Crystal & Theory & Remark & Result \\
\hline
In0.5625Ga0.4375As0.1875P0.8125/In0.875Ga0.125As0.8125P0.1875 on InP(001) & HSE06 + SOC & - & electron barrier from the first layer into the second -0.436 eV; hole barrier from the first layer into the second -0.227 eV; calculated first layer's gap 1.21 eV; calculated second layer's gap 0.551 eV \\
Si0.03125Ge0.96875/Si0.28125Ge0.59375Sn0.125 on Ge(001) & HSE06 + SOC & - & electron barrier from the first layer into the second 0.0219 eV; hole barrier from the first layer into the second 0.00794 eV; calculated first layer's gap 0.733 eV; calculated second layer's gap 0.763 eV \\
β-Al$_{0.25}$In$_{0.25}$Ga$_{1.5}$O$_3$/β-(Al$_x$Ga$_{1-x}$)$_2$O$_3$ (x = 0.25) interface grown on β-Al$_{0.5}$Ga$_{1.5}$O$_3$(001) & a dielectric-dependent hybrid + SOC & - & electron barrier from the first layer into the second 0.396 eV; calculated first layer's gap 5.11 eV; calculated second layer's gap 5.55 eV \\
Si0.84375Ge0.15625/Si0.90625Ge0.09375 on Si(001) & HSE06 + SOC & - & electron barrier from the first layer into the second -0.0175 eV; hole barrier from the first layer into the second 0.0625 eV; calculated first layer's gap 1.00 eV; calculated second layer's gap 1.05 eV \\
GaSb/In$_{0.9375}$Al$_{0.0625}$As$_{0.5}$Sb$_{0.5}$ interface grown on GaSb(001) & HSE06 + SOC & - & electron barrier from the first layer into the second -0.557 eV; hole barrier from the first layer into the second 0.162 eV; calculated first layer's gap 0.589 eV \\
InAs$_{1-x}$P$_x$ (x = 0.625)/In$_x$Al$_{1-x}$P (x = 0.8125) interface grown on InP(110) & HSE06 + SOC & - & electron barrier from the first layer into the second 0.310 eV; hole barrier from the first layer into the second 0.328 eV; calculated first layer's gap 0.977 eV; calculated second layer's gap 1.61 eV \\
In$_x$Ga$_{1-x}$N (x = 0.25)/Al$_x$Ga$_{1-x}$N (x = 0.125) interface grown on Cd$_{0.0625}$Zn$_{0.9375}$O(0001) & HSE06 + SOC & - & electron barrier from the first layer into the second 0.669 eV; calculated first layer's gap 2.28 eV; calculated second layer's gap 3.13 eV \\
In$_x$Ga$_{1-x}$As (x = 0.125)/Al$_{0.75}$Ga$_{0.25}$As$_{0.75}$Sb$_{0.25}$ interface grown on GaAs(001) & HSE06 + SOC & - & electron barrier from the first layer into the second 0.327 eV; hole barrier from the first layer into the second 0.0186 eV; calculated first layer's gap 1.09 eV; calculated second layer's gap 1.44 eV \\
Ge$_{1-x}$Sn$_x$ (x = 0.125)/Si$_{1-x}$Ge$_x$ (x = 0.34375) interface grown on Si$_{0.5}$Ge$_{0.5}$(001) & HSE06 + SOC & - & electron barrier from the first layer into the second -0.250 eV; hole barrier from the first layer into the second 0.872 eV; calculated second layer's gap 0.916 eV \\
AlAs$_{1-x}$Sb$_x$ (x = 0.625)/In$_x$Al$_{1-x}$As (x = 0.625) interface grown on GaAs$_{0.4375}$Sb$_{0.5625}$(110) & HSE06 + SOC & - & electron barrier from the first layer into the second -0.506 eV; hole barrier from the first layer into the second 0.302 eV; calculated first layer's gap 1.35 eV; calculated second layer's gap 1.15 eV \\
Al0.1875Ga0.8125As0.75P0.25/Al0.25Ga0.75As on GaAs(001) & HSE06 + SOC & - & electron barrier from the first layer into the second -0.0736 eV; hole barrier from the first layer into the second -0.0344 eV; calculated first layer's gap 1.73 eV; calculated second layer's gap 1.62 eV \\
Ge/Si$_{1-x}$Ge$_x$ (x = 0.9375) interface grown on Si$_{0.3125}$Ge$_{0.6875}$(001) & HSE06 + SOC & - & electron barrier from the first layer into the second 0.00859 eV; hole barrier from the first layer into the second 0.0650 eV; calculated first layer's gap 0.699 eV; calculated second layer's gap 0.773 eV \\
GaP/Al$_{0.5625}$Ga$_{0.4375}$As$_{0.3125}$P$_{0.6875}$ interface grown on GaP(110) & HSE06 + SOC & - & electron barrier from the first layer into the second -0.381 eV; hole barrier from the first layer into the second 0.0230 eV; calculated first layer's gap 2.22 eV; calculated second layer's gap 1.86 eV \\
InAs$_{0.375}$P$_{0.0625}$Sb$_{0.5625}$/In$_x$Ga$_{1-x}$Sb (x = 0.1875) interface grown on In$_{0.375}$Ga$_{0.625}$Sb(001) & HSE06 + SOC & - & electron barrier from the first layer into the second 0.350 eV; hole barrier from the first layer into the second -0.209 eV; calculated first layer's gap 0.0679 eV; calculated second layer's gap 0.209 eV \\
GaN/In$_x$Ga$_{1-x}$N (x = 0.125) interface grown on In$_{0.25}$Ga$_{0.75}$N(0001) & HSE06 + SOC & - & electron barrier from the first layer into the second -0.253 eV; calculated first layer's gap 2.83 eV; calculated second layer's gap 2.59 eV \\
GaAs$_{0.0625}$P$_{0.8125}$Sb$_{0.125}$/In$_x$Al$_{1-x}$P (x = 0.5) interface grown on GaAs(001) & HSE06 + SOC & - & electron barrier from the first layer into the second -0.0320 eV; hole barrier from the first layer into the second 0.694 eV; calculated first layer's gap 1.54 eV; calculated second layer's gap 2.20 eV \\
Ba0.5Sr0.5ZrO3/La0.5Y0.5LuO3 on SrZr0.25Sn0.75O3(001) & a dielectric-dependent hybrid + SOC & this method failed a lab check: barrier for electrons & electron barrier from the first layer into the second 1.95 eV \\
In$_x$Al$_{1-x}$As (x = 0.1875)/In$_x$Al$_{1-x}$P (x = 0.1875) interface grown on GaAs(001) & HSE06 + SOC & - & electron barrier from the first layer into the second -0.299 eV; hole barrier from the first layer into the second 0.489 eV; calculated first layer's gap 1.85 eV; calculated second layer's gap 2.04 eV \\
β-Ga$_2$O$_3$/β-(Al$_x$Ga$_{1-x}$)$_2$O$_3$ (x = 0.375) interface grown on β-Al$_{0.75}$Ga$_{1.25}$O$_3$(001) & a dielectric-dependent hybrid + SOC & - & electron barrier from the first layer into the second 0.687 eV; calculated first layer's gap 5.21 eV; calculated second layer's gap 5.94 eV \\
AlAs$_{1-x}$P$_x$ (x = 0.5625)/Al$_x$Ga$_{1-x}$P (x = 0.5625) interface grown on GaP(001) & HSE06 + SOC & - & electron barrier from the first layer into the second 0.235 eV; hole barrier from the first layer into the second 0.104 eV; calculated first layer's gap 1.87 eV; calculated second layer's gap 2.21 eV \\
In$_x$Ga$_{1-x}$As (x = 0.6875)/In$_{0.375}$Al$_{0.125}$Ga$_{0.5}$As$_{0.8125}$Sb$_{0.1875}$ interface grown on GaSb(001) & HSE06 + SOC & - & electron barrier from the first layer into the second 0.268 eV; hole barrier from the first layer into the second -0.130 eV; calculated first layer's gap 0.163 eV; calculated second layer's gap 0.301 eV \\
Zn$_x$Cd$_{1-x}$Se (x = 0.375)/Cd$_{0.5625}$Mg$_{0.4375}$S$_{0.6875}$Te$_{0.3125}$ interface grown on Zn$_{0.625}$Cd$_{0.375}$Se(001) & HSE06 + SOC & - & electron barrier from the first layer into the second 0.367 eV; hole barrier from the first layer into the second -0.225 eV; calculated first layer's gap 1.60 eV; calculated second layer's gap 1.74 eV \\
GaSb/GaAs$_{1-x}$Sb$_x$ (x = 0.6875) interface grown on GaAs$_{0.3125}$Sb$_{0.6875}$(001) & HSE06 + SOC & - & electron barrier from the first layer into the second -0.342 eV; hole barrier from the first layer into the second 0.246 eV; calculated first layer's gap 0.701 eV; calculated second layer's gap 0.605 eV \\
Si0.625Ge0.375/Si0.84375Ge0.15625 on Si(001) & HSE06 + SOC & - & electron barrier from the first layer into the second -0.0826 eV; hole barrier from the first layer into the second 0.227 eV; calculated first layer's gap 0.856 eV; calculated second layer's gap 1.00 eV \\